DFT results

optB88-vdW predicts that a nanosheet of Hf$_3$PtS$_8$ in P2/m, #10 (2-layer) has an electron affinity χ of 5.4 eV.
DFT (PBEsol) gives MgHg$_4$SeTe$_4$(010) in Imm2, #44 (slab thickness = 4.6 Å) an electron affinity χ of 4.1 eV.
r²SCAN+D3(BJ) predicts that V$_{\mathrm{Se}}^{0}$ (4-fold site) in a sheet of ScSe$_2$ (36 atoms per supercell) has an electron affinity χ of 4.4 eV.
HSE06+D3(BJ) predicts that a nanosheet of Hf$_4$PtS$_{10}$ in C2/m, #12 (1-layer) (remark: doubtful: the run may have ended in a false, metastable or unconverged electronic or spin state) has an electron affinity χ of 4.8 eV.
HSE06 hybrid DFT gives the (11-20) surface of Mg2Cd3S3Se2 in R3m (6.2 Å film) an electron affinity χ of 3.5 eV.
DFT-LDA predicts that ZrSnS$_4$(110) in Imma, #74 (slab thickness = 7.7 Å) has an electron affinity χ of 5.6 eV.
DFT-LDA gives MgCd$_2$Hg$_2$Te$_5$(11$\bar{2}$0) in R3m, #160 (slab thickness = 9.2 Å) an electron affinity χ of 4.0 eV.
DFT (PBEsol) predicts that the (110) surface of Mg2Si3O8 in C2/m (4.7 Å film) has an electron affinity χ of 3.7 eV.
DFT (PBEsol) predicts that the (100) surface of Cs2OsO2Cl4 in I4/mmm (3.6 Å film) has an electron affinity χ of 3.9 eV.
HSE03 predicts that Cs$_2$CaCl$_2$I$_2$(100) in I4/mmm, #139 (slab thickness = 13.5 Å) has an electron affinity χ of 1.4 eV.
DFT (PBEsol) gives the (100) surface of SrCaTi2O6 in I-42m (5.4 Å film) an electron affinity χ of 2.4 eV.
HSE06 hybrid DFT predicts that Sn substituting for Bi in a sheet of SiBiTe3 (16.7% Sn) has an electron affinity χ of 5.1 eV.
mBEEF predicts that a (112̄0) slab of RbK₅As₂ in P3m1, No. 156 (film thickness 14.4 Å) has an electron affinity χ of 2.2 eV.
r²SCAN+SOC predicts that Cs$_2$MgBr$_4$(100) in I4/mmm, #139 (slab thickness = 5.4 Å) has an electron affinity χ of 1.4 eV.
SG4 gives Pb$_7$S$_5$Se$_2$(110) in P$\bar{1}$, #2 (slab thickness = 8.2 Å) an electron affinity χ of 3.5 eV.
r²SCAN+D3(BJ) predicts that InAlBSb$_3$(010) in Imm2, #44 (slab thickness = 4.2 Å) has an electron affinity χ of 3.9 eV.
HSEsol predicts that CaAuBiSe$_3$(001) in P2$_1$/m, #11 (slab thickness = 9.5 Å) has an electron affinity χ of 4.5 eV.
HSE06 hybrid DFT gives Pb$_4$O$_2$SBr$_2$(010) in C2/m, #12 (slab thickness = 8.1 Å) an electron affinity χ of 2.7 eV.
DFT (PBEsol) predicts that the (100) surface of BeZnS2 in Pmn21 (10.8 Å film) has an electron affinity χ of 3.4 eV.
HSE06 hybrid DFT gives K$_2$S$_2$O$_5$(010) in P2$_1$/m, #11 (slab thickness = 9.2 Å) an electron affinity χ of 1.9 eV.
DFT (PBEsol) predicts that Sr$_3$Bi$_2$(11$\bar{2}$0) in P$\bar{3}$m1, #164 (slab thickness = 14.1 Å) has an electron affinity χ of 3.2 eV.
HISS predicts that the (110) surface of Ga2NP in Pmc21 (6.1 Å film) has an electron affinity χ of 3.2 eV.
LAK gives the (100) surface of Hg3STe2 in I-4m2 (8.9 Å film) an electron affinity χ of 4.5 eV.
r2SCAN meta-GGA gives CsGaBiH(11$\bar{2}$0) in P3m1, #156 (slab thickness = 6.8 Å) an electron affinity χ of 2.4 eV.
HSEsol gives PbHfO$_3$(010) in P2$_1$/m, #11 (slab thickness = 6.9 Å) an electron affinity χ of 2.1 eV.
HSE06 hybrid DFT predicts that ScTaCo$_2$Bi$_2$(100) in Pmn2$_1$, #31 (slab thickness = 6.4 Å) has an electron affinity χ of 3.8 eV.
r2SCAN meta-GGA predicts that P$_{\mathrm{S}}$ (next to 1 Hf and 2 Sn) in a sheet of HfSnS$_4$ (with 12.5% phosphorus) (remark: doubtful) has an electron affinity χ of 5.9 eV.
HSE06 hybrid DFT gives Ba$_4$SiCl$_4$(110) in C2/m, #12 (slab thickness = 13.2 Å) an electron affinity χ of 1.8 eV.
HSEsol predicts that Li$_2$BrI(110) in I$\bar{4}$2d, #122 (slab thickness = 8.6 Å) has an electron affinity χ of 1.9 eV.
r²SCAN+D3(BJ) gives a sheet of BiInSb2Te6 in Pm (2 layers) (remark: doubtful) an electron affinity χ of 4.8 eV.
MS1 gives a nanosheet of As$_2$Se$_3$ in P$\bar{3}$m1, #164 (2-layer) an electron affinity χ of 4.5 eV.
r²SCAN-L predicts that Na$_2$ThP$_2$(10$\bar{1}$1) in P$\bar{3}$m1, #164 (slab thickness = 10.1 Å) has an electron affinity χ of 1.9 eV.